Computed values

formula  space group  case  method  remark  result  measured
HfTi4C5  I4/m  neutral Hf vacancy, 40-atom cell  TM  -  density of states within about 0.4 eV of the Fermi level 0.230 states/eV per atom  -
HfTiIr2Co2Zn2  P-4m2  neutral Zn-on-Hf antisite, 32-atom cell  r2SCAN meta-GGA  doubtful: the average over energy may be far from the value at the Fermi level itself, and can even change the other way  density of states within about 0.4 eV of the Fermi level 0.304 states/eV per atom  -
SrAuBi  F-43m  neutral Bi-on-Au antisite, 24-atom cell  GAM  -  density of states within about 0.4 eV of the Fermi level 0.350 states/eV per atom  -
Ti3Mo2Al2C3  R3m  neutral v_Ti (site 2 of 3), 40-site supercell  r2SCAN meta-GGA  -  density of states within about 0.4 eV of the Fermi level 0.444 states/eV per atom  -
PtCu3  I4/mmm  Pd_Cu (site 2 of 2), sublattice concentration 1/24  HSE12s  -  density of states within about 0.4 eV of the Fermi level 0.240 states/eV per atom  -
PdAu12Ag3  P4/mmm  neutral Ag_Au (site 4 of 5), 32-site supercell  r2SCAN meta-GGA  -  density of states within about 0.4 eV of the Fermi level 0.291 states/eV per atom  -
Ba2Al3  P-1  neutral v_Al (site 1 of 2), 30-site supercell  r2SCAN meta-GGA  -  density of states within about 0.4 eV of the Fermi level 0.561 states/eV per atom  -
UAs  Fm-3m  -  r2SCAN meta-GGA  -  density of states within about 0.4 eV of the Fermi level 1.463 states/eV per atom; spin polarisation near the Fermi level 69.23 %; largest spin moment on one atom 2.320 μB  ordered moment = 2.2 μB (for U)